Simulation summary

DFT (r2SCAN) predicts that Hf substituting for Zr in Zr4NiCu (I422) (1 in 16) has a unit cell dimension a of 6.565 Å, a unit-cell parameter c of 5.180 Å, an average of the 15 shortest interatomic distances from the doping site of 3.163 Å and a change in average atomic volume of -0.198 %. DFT (r2SCAN) predicts that orthorhombic AlInS2 (Ima2) has a unit cell dimension a of 6.867 Å, a length of lattice vector b of 9.142 Å and a unit-cell parameter c of 6.107 Å. DFT (PBEsol) gives trigonal Ni3Co4Ir (P3m1) a unit cell dimension a of 2.527 Å, a unit-cell parameter c of 16.04 Å, a theoretical density of 11.31 g/cc, an avg. NN distance rNN of 2.449 Å and a separation of the closest pair of atoms of 2.422 Å. DFT (r2SCAN) predicts that monoclinic Sn2Au5Sb2 (C2/m) has a unit cell dimension a of 13.36 Å, a length of lattice vector b of 4.471 Å and a unit-cell parameter c of 8.896 Å. hybrid DFT (HSE06) gives Mo substituting for Li in Li2O (Fm-3m) (1 in 32) a unit cell dimension a of 4.645 Å, an average of the 4 shortest interatomic distances from the doping site of 2.226 Å and a change in average atomic volume of 4.895 %. DFT (r2SCAN) gives a selenium-on-tantalum substitution (Se_Ta) in B-tantalum(V) oxide (sublattice concentration 1/12) a unit cell dimension a of 12.82 Å, a length of lattice vector b of 4.897 Å, a unit-cell parameter c of 5.521 Å, an average of the 6 shortest interatomic distances from the doping site of 2.049 Å and a change in average atomic volume of 0.365 %. DFT (r2SCAN) predicts that a tin-on-antimony substitution (Sn_Sb) (site 1 of 2) in monoclinic GaIn3Sb4 (C2) (sublattice concentration 1/12) has a unit cell dimension a of 18.28 Å, a length of lattice vector b of 3.194 Å, a unit-cell parameter c of 8.136 Å, an average of the 6 shortest interatomic distances from the doping site of 3.059 Å and a change in average atomic volume of -0.152 %. DFT (r2SCAN) predicts that Au4InSb (P2/c) has a unit cell dimension a of 7.026 Å, a length of lattice vector b of 6.648 Å and a unit-cell parameter c of 5.621 Å. DFT (r2SCAN) predicts that an iodine-on-tellurium substitution (I_Te) in orthorhombic SnCdCu2Se2Te2 (Fmm2) (sublattice concentration 1/8) has a unit cell dimension a of 8.559 Å, a length of lattice vector b of 8.567 Å, a unit-cell parameter c of 12.07 Å, an average of the 4 shortest interatomic distances from the doping site of 2.875 Å and a change in average atomic volume of 1.141 %. DFT (r2SCAN) predicts that an arsenic-on-selenium substitution (As_Se) in orthorhombic Zn3Se2Te (Imm2) (sublattice concentration 1/10) has a unit cell dimension a of 4.096 Å, a length of lattice vector b of 12.33 Å, a unit-cell parameter c of 5.825 Å, an average of the 4 shortest interatomic distances from the doping site of 2.392 Å and a change in average atomic volume of -0.278 %. DFT (r2SCAN) predicts that HfZrTi2Si8 (Pm) has a unit cell dimension a of 7.215 Å, a length of lattice vector b of 3.608 Å and a unit-cell parameter c of 7.323 Å. r²SCAN+D3(BJ) gives Hf2ZrTi2S10 (C2/m) a unit cell dimension a of 30.72 Å, a length of lattice vector b of 3.552 Å, a unit-cell parameter c of 5.783 Å, a theoretical density of 4.551 g/cc, an avg. NN distance rNN of 2.467 Å and a lattice angle β of the conventional cell of 90.12 degrees.